Q: What does transition-state theory on r²SCAN+rVV10 give for the reaction O-H* + InMe3 → O-InMe2* + CH4 (first ligand exchange) on low-quartz SiO$_2$(0001) with 9.7 geminal silanols per nm² (surface supercell of 1.44 nm²) (remark: this method missed its lab check on barriers)?
A: The common logarithm of the barrier-crossing frequency per free site, in s⁻¹, from the gas at 1 Torr and 100 °C is 3.8, the common logarithm of the barrier-crossing frequency per free site, in s⁻¹, from the gas at 1 Torr and 200 °C is 3.0, the common logarithm of the barrier-crossing frequency per free site, in s⁻¹, from the gas at 1 Torr and 300 °C is 2.5, the common logarithm of the barrier-crossing frequency per free site, in s⁻¹, from the gas at 1 Torr and 400 °C is 2.2, the common logarithm of the rate constant in s⁻¹ for the adsorbed reactant to cross the barrier at 100 °C is 6.3 and the common logarithm of the rate constant in s⁻¹ for the adsorbed reactant to cross the barrier at 200 °C is 7.6.